Simulation summary

Compound & Symmetry & Case & Functional & Average bond length from Cs to its 13 closest atoms [Å] & Average bond length from Rb to its 13 closest atoms [Å] \\
\hline
ordered Cs0.5Rb0.5CaYTe3 & C2/m & 2 + 2 superlattice & DFT (PBE) & 4.311 & 4.293 \\